r2SCAN ΔSCF on r2SCAN+rVV10 geometries predicts that an N atom (in C9H24N3Zr; bonded to 2 C and Zr, and to Si of the surface) of reacted Zr(NEtMe)4 (split into C9H24N3Zr (on O and Si) and C3H8N (on Si)) on dried non-crystalline SiO2 with strained, surface-exposed Si and free OH at an areal density of 1.4 nm⁻² (surface coverage 0.69 nm⁻²) (remark: its lab check passed, but had no case like this; one small patch, and a learned potential made the glass; the surface is metastable, as it has a lower form; other products may be lower) has a N 1s binding energy (referenced to the vacuum level of the adsorbate-free surface, calibrated to one measured line) of 404.65 eV.
HSE06 on r2SCAN geometries predicts that an O atom (bonded to 2 In and 1 Zn; 2.73 Å from the defect) at an O vacancy (charge 0; the missing O was bonded to 1 In, 2 Ga and 1 Zn; nearest metals Zn at 1.7 Å, Ga at 1.8 Å, Ga at 1.9 Å, In at 2.5 Å and Zn at 3.7 Å) in low-density amorphous InGaZnO4 (5.24 g/cm³) (remark: such values missed their lab check; a learned potential made the glass) has a nuclear quadrupole coupling constant C_Q of ¹⁷O of 4.65 MHz.